formula  space group  system  theory  remark  result
the reaction Ni(tmeda)Cl2(g) + 3 SiH3N(CH3)2(g) → NiSi2(s) + tmeda(g) + 3 HN(CH3)2(g) + SiCl2(g) + 3 H2(g)  -  tmeda: tetramethylethylenediamine  RPBE//rev-vdW-DF2  this method missed its lab check, putting depositions too far uphill  reaction energy (electronic) -0.54 eV; ΔG at 200 °C with each gas at 1 bar -3.11 eV; ΔG at 300 °C with each gas at 1 bar -3.63 eV; ΔG at 400 °C with each gas at 1 bar -4.15 eV
gaseous AlH2(NHtBu)  -  name: (tert-butylamido)dihydridoaluminium  ωB97M-V//ωB97X-D3(BJ)  -  energy of the relaxed cation relative to the cation at the neutral geometry -0.50 eV
gaseous InCl2(NHEt)  -  -  PBE0-D3(BJ)  -  In-Cl internuclear separation (center-ligand) 2.315 Å; In-N internuclear separation (center-ligand) 1.999 Å; IAO partial charge of the central In atom 1.03 e; QTAIM charge on the central In 1.60 e
gas-phase reaction NiF → Ni + F  -  -  a collision-limit estimate on PBE0-D3(BJ)  not checked against measurements; a ground state's spin is unsure  log10(k∞,max/s⁻¹) at 200 °C -29.5; log10(k∞,max/s⁻¹) at 300 °C -21.7; log10(k∞,max/s⁻¹) at 400 °C -16.2
quartz (silica)  P3₂21  Siᵢ, +3 charge state, S = 1/2, symmetry close to C1  r2SCAN on HSE06 geometries  this charge is never the stable one  total spin population on the O atoms 0.35 electrons; total spin population on the Si atoms 0.65 electrons
H_O (one H on an O site) in amorphous In-Sn-Zn oxide with In:Sn:Zn = 1:1:1  -  charge +1, H coordinated by Sn at 1.84 Å and In at 2.06 Å, nearest-neighbour O of H at 2.70 Å  DFT (r2SCAN)  a learned potential made the glass; this method's wavenumbers just missed their lab check  harmonic ν_max of H 1510 cm⁻¹; Bader charge of H -0.47 e
4H-silicon carbide  -  W(Si), 4H polytype, charge -1, spin 3/2, on the hexagonal site of Si, about C3v symmetry, nucleus: C with 4 Si at 1.88 to 1.90 Å, 3.6 Å from the atom with the most spin, mean of 3 alike  hybrid DFT (HSE06)  -  A(¹³C) principal value (smallest in magnitude) 5.08 MHz; A(¹³C) principal value (second largest in magnitude) 5.23 MHz; largest-magnitude principal value of the ¹³C hyperfine tensor 6.13 MHz; core-polarization contribution to the ¹³C isotropic hyperfine coupling constant 0.18 MHz
gaseous Ni(NMe2)2  -  name: bis(dimethylamido)nickel  ωB97M-V//ωB97X-D3(BJ)  not checked against measurements; a ground state's spin is unsure; spin-contaminated  vertical ionization energy 6.87 eV; IE_ad 6.76 eV
amorphous In-Ga-Zn-O (In:Ga:Zn = 10:1:1)  -  O atom (bonded to 3 In and 1 Zn; 2.86 Å from the defect) at an O vacancy holding one H (charge -1; as H on metal; the missing O was bonded to 3 In and 1 Zn; nearest metals In at 1.7 Å, In at 2.0 Å, In at 2.3 Å, In at 3.5 Å and In at 3.9 Å)  LAK on r2SCAN geometries  such values missed their lab check; a learned potential made the glass; it may ionize in a larger cell; metals trap two of the electrons, and in HSE06 such forms are almost never as stable as charge +1  ¹⁷O quadrupole coupling constant (C_Q) 1.92 MHz
aqueous complexation reaction [Cr(H₂O)₆]³⁺ + HO₂⁻ = [Cr(HO₂)(H₂O)₅]²⁺ + H₂O  -  ligand, in any protonation state: peroxide  ωB97M-V/C-PCM//B3LYP-D4 with no outer waters  the same calculation in ωB97M-V/SMD missed its lab check  log10 of the association constant at 25 °C 34.1
TiN  Fm-3m  Li migration by the vacancy mechanism, on Ti's site, paired with a vacancy of Ti, rich limits set by the pure elements or spontaneous vacancies, ignoring other compounds  optB86b-vdW on r2SCAN geometries  the same calculation in r2SCAN missed its lab check; diffusion in real samples may be far faster  diffusion activation energy at the equilibrium vacancy concentration under Ti-rich conditions 5.91 eV; diffusion activation energy at the equilibrium vacancy concentration under N-rich conditions 3.40 eV
cubic La₅Ru₃Al₂  I2₁3  r2SCAN lattice parameters and atomic positions  r2SCAN + Boltzmann transport with a constant mean free path  this method missed its lab check; the bands' parts of the mean Hall coefficient nearly cancel, so unequal scattering could change even its sign  apparent charge-carrier density from the modulus of the mean Hall constant at 295 K 3.96 ×10²² cm⁻³; μ_Hall/ℓ (T = 295 K, MFP ℓ in nm) 0.509 cm²/Vs
reaction Ti(CH3CH(CH2)CH3)(N(CH3)2)2Cl* + H* → Ti(N(CH3)2)2Cl* + CH3CH(CH3)CH3* on Al-terminated γ-TiAl(110)  -  -  RPBE//rev-vdW-DF2  this method puts whole depositions too far uphill  reaction energy E_rxn, non-interacting separate adsorbates -1.24 eV
missing O atom with 2 H atoms added, near the boundary of amorphous HfO₂ on amorphous InGa₃Zn₂O₈  -  at a depth of 0.1 Å in amorphous HfO₂ from interface 2  hybrid DFT (HSE06)  one site in one model  net spin moment, q = +2 0.00 μ_B
H atom transfer from adsorbed CHOH to the Si-terminated (112) surface of tetragonal WSi₂, leaving COH*  -  -  harmonic transition-state theory on RPBE//rev-vdW-DF2  the surface itself rearranges  log10(kf/s⁻¹) at 200 °C 2.1; log10(kf/s⁻¹) at 300 °C 4.1; log10(kf/s⁻¹) at 400 °C 5.5
H/Si(001)-(2×1), H-covered everywhere but the reaction site  -  reaction Ga(CH3)3(g) → Ga(CH3)2* + CH3* (dissociative adsorption) at neighbouring atoms of two dimers in one row (bare Ge and bare Ge), slab model with a 2.36 nm² lateral cell  r2SCAN+rVV10  not checked against measurements  product energy referenced to the separated reactants -2.47 eV